Computed values

TiMoN (space group Pmn2_1)
functional: DFT-PBEsol
density of electronic states g(E) within roughly 0.2 eV on either side of the Fermi level: 0.523 states/eV per atom
modulus of rigidity (Hill average): 145.9 GPa
VRH-averaged elastic modulus E: 370.7 GPa
Drude ħω_p (rms average over x, y and z): 4.325 eV
ρ0λ averaged over transport directions: 11.17 10⁻¹⁶ Ω m²
polycrystalline Poisson's ratio ν (Hill average): 0.271

HfGeAs (space group P4/nmm)
functional: DFT-r2SCAN
density of electronic states g(E) within roughly 0.2 eV on either side of the Fermi level: 0.320 states/eV per atom
Drude ħω_p (rms average over x, y and z): 5.294 eV
in-plane Drude plasma frequency: 6.201 eV
Drude plasma frequency for light polarized along c: 2.678 eV
ρ0λ averaged over transport directions: 14.83 10⁻¹⁶ Ω m²
basal-plane resistivity scaling figure of merit (ρ0λ): 11.05 10⁻¹⁶ Ω m²

Y2AlSi2 (space group Immm), +1% (001) biaxial strain
functional: DFT-r2SCAN
density of electronic states g(E) within roughly 0.2 eV on either side of the Fermi level: 0.462 states/eV per atom
energy relative to the unstrained structure: 2.261 meV/atom
mean in-plane stress σ∥ (positive = tensile): 1.751 GPa

Os3As2 (space group P-3m1)
functional: DFT-HSE06
density of electronic states g(E) within roughly 0.2 eV on either side of the Fermi level: 0.463 states/eV per atom

CaInGe (space group C2/m), in the SrInGe lattice
functional: HSE03
density of electronic states g(E) within roughly 0.2 eV on either side of the Fermi level: 0.254 states/eV per atom

Ga2NAs (space group R3m)
functional: DFT-PBEsol
density of electronic states g(E) within roughly 0.2 eV on either side of the Fermi level: 0.138 states/eV per atom
ρ0λ averaged over transport directions: 44.69 10⁻¹⁶ Ω m²
basal-plane resistivity scaling figure of merit (ρ0λ): 35.46 10⁻¹⁶ Ω m²
ρλ figure of merit for c-axis transport: 93.17 10⁻¹⁶ Ω m²

SrZn2GaSi (space group I4mm), uniaxial strain ε = +0.8% along [100]
functional: DFT-r2SCAN
density of electronic states g(E) within roughly 0.2 eV on either side of the Fermi level: 0.236 states/eV per atom
energy relative to the unstrained structure: 0.384 meV/atom
uniaxial stress (tension positive): 0.853 GPa

BaWF6 (space group Fm-3m), +1% uniaxial strain along [001]
functional: DFT-PBEsol
remark: doubtful: the average over energy may be far from the value at the Fermi level itself, and can even change the other way
density of electronic states g(E) within roughly 0.2 eV on either side of the Fermi level: 1.925 states/eV per atom

Mo2NbIr (space group P42/mmc)
functional: DFT-PBEsol
density of electronic states g(E) within roughly 0.2 eV on either side of the Fermi level: 1.194 states/eV per atom
modulus of rigidity (Hill average): 115.1 GPa
VRH-averaged elastic modulus E: 303.8 GPa
C11: 519.9 GPa
C12: 171.8 GPa
C13: 164.2 GPa

Zr6AlC (space group R-3)
functional: DFT-r2SCAN
density of electronic states g(E) within roughly 0.2 eV on either side of the Fermi level: 0.939 states/eV per atom

InSn2Te3 (space group P-3m1)
functional: DFT-HSE06
density of electronic states g(E) within roughly 0.2 eV on either side of the Fermi level: 0.301 states/eV per atom

Ta2WMoP4 (space group Pmm2)
functional: DFT-PBEsol
density of electronic states g(E) within roughly 0.2 eV on either side of the Fermi level: 0.379 states/eV per atom
modulus of rigidity (Hill average): 141.1 GPa
VRH-averaged elastic modulus E: 351.4 GPa
polycrystalline Poisson's ratio ν (Hill average): 0.246
speed of sound (longitudinal, polycrystalline): 6.248 km s⁻¹
isotropic aggregate VS: 3.628 km s⁻¹